[r2SCAN on HSE06 geometries] β-silicon nitride, interstitial O, charge +1, spin 1/2, about C1 symmetry, nucleus: Si with 1 O at 1.66 Å and 3 N at 1.68 to 1.70 Å, 2.73 Å from the atom with the most spin (remark: the isotropic part lacks core polarization): isotropic ²⁹Si hyperfine coupling a = -36.0 MHz, axial ²⁹Si hyperfine coupling b (A∥ = a + 2b) = -4.05 MHz
[PBEsol on HSE06 geometries] 4H-silicon carbide in P63mc, C interstitial adjacent to interstitial F, 4H polytype, charge -2, spin 1/2, about Cs symmetry, nucleus: Si with 5 C at 1.90 to 1.93 Å, 1.93 Å from the atom with the most spin (remark: the isotropic part lacks core polarization): isotropic ²⁹Si hyperfine coupling a = 22.1 MHz, axial ²⁹Si hyperfine coupling b (A∥ = a + 2b) = -2.71 MHz
[PBEsol on HSE06 geometries] silicon, Ge on a lattice site adjacent to interstitial Fe, charge +1, spin 3/2, about Cs symmetry, nucleus: Si with 3 Si at 2.35 Å and 1 Ge at 2.39 Å, 4.62 Å from the atom with the most spin (remark: the isotropic part lacks core polarization): isotropic ²⁹Si hyperfine coupling a = -2.99 MHz, axial ²⁹Si hyperfine coupling b (A∥ = a + 2b) = -0.63 MHz
[PBEsol on HSE06 geometries] α-quartz SiO2 in P3221, Y on Si's site, charge 0, spin 1/2, about C1 symmetry, nucleus: Si with 4 O at 1.60 to 1.67 Å, 1.67 Å from the atom with the most spin (remark: the isotropic part lacks core polarization): isotropic ²⁹Si hyperfine coupling a = 34.3 MHz, axial ²⁹Si hyperfine coupling b (A∥ = a + 2b) = -0.85 MHz